[DFT-r2SCAN] rhombohedral Al6Ge5 [No. 167], (01-12) facet: surface energy = 0.7 J/m²
[DFT-r2SCAN] cubic Ac3GeN [No. 221]: computed Eg = 0.0 eV
[r2SCAN+rVV10] tetragonal La2SbTe [No. 123]: elastic shear modulus = 32 GPa, Young modulus = 82 GPa
[DFT-r2SCAN] BiScO3 [C2/c]: mass density = 7.28 g/cm3, energy above the lowest-energy combination of other phases = 25 meV atom⁻¹, E_coh per atom = 5.51 eV atom⁻¹
[DFT-r2SCAN] rhombohedral Mg2AsBr [No. 166]: cell volume per atom = 23 A^3/atom
[DD-r2SCANH] LiNd3SiS7 [P63] (remark: 4f levels left out): computed Eg = 3.1 eV
[DFT-r2SCAN] cubic BaRhSb [No. 198]: formation energy = -0.9 eV atom⁻¹
[DFT-r2SCAN] tetragonal IrPt3Si2 [No. 122], (105) facet: surface energy = 2.2 J/m²
[r2SCAN+U] AlWO4 [P21/c]: compression modulus = 266 GPa
[r2SCAN+U] tetragonal CsRb2MoO5 [No. 140]: net spin moment = 0.0 Bohr magnetons per atom
[the study of a defect (r2SCAN, along one configuration coordinate)] hexagonal gallium(III) sulfide (Ga2S3) [No. 185], sulfur-site phosphorus (PS): room-temperature linewidth of the acceptor emission band = 0.46 eV, Huang-Rhys factor of the defect = 26.1
[DFT-r2SCAN] Tl4RhRu3O14 [R-3m]: formation energy = -1.0 eV atom⁻¹